Computed values

Crystal  Space group  Case  Theory  Remark  Result  measured
InHCl  No. 139  -  PET-OMAD-S (machine-learned potential)  doubtful: it relaxed to a cell whose proportions differ from the given one's by over 8%  lowest zone-center optical phonon frequency (negative if imaginary) -67.76 cm-1  -
Zn3AsCl2I  No. 6  -  PBEsol  -  lowest zone-center optical phonon frequency (negative if imaginary) 42.04 cm-1  -
KNbO3  No. 148  -  PBEsol  -  lowest zone-center optical phonon frequency (negative if imaginary) 114.3 cm-1; direction-averaged lattice contribution to the thermal conductivity at 300 K 3.596 W/mK; κL (⊥ c, 300 K) 4.434 W/mK; phonon thermal conductivity along the c-axis at 300 K 1.920 W/mK; mean κ_lat of the monoisotopic crystal at T = 300 K 3.602 W/mK  KNbO3 (orthorhombic, Amm2): thermal conductivity = 4 W/(m K)
Cd2Mg3S3Se2  No. 160  -  PBEsol  -  lowest zone-center optical phonon frequency (negative if imaginary) 25.66 cm-1; average electronic part of the relative permittivity 5.310; polarization-averaged long-wavelength refractive index 2.304  -
BaSr2CaO4  Cmmm  -  r2SCAN  -  lowest zone-center optical phonon frequency (negative if imaginary) 83.12 cm-1; average electronic part of the relative permittivity 3.671; polarization-averaged long-wavelength refractive index 1.916  -
TiMnRhPb  No. 216  -  r2SCAN  -  lowest zone-center optical phonon frequency (negative if imaginary) 181.3 cm-1  -
cubic Nb3Sn  -  under uniaxial strain of +2% in the [111] direction  MACE-MPA-0 (machine-learned potential)  -  lowest zone-center optical phonon frequency (negative if imaginary) 76.94 cm-1  -
HfCuZn4  P6/mmm  -  MACE-MPA-0 (machine-learned potential)  -  lowest zone-center optical phonon frequency (negative if imaginary) 61.87 cm-1  -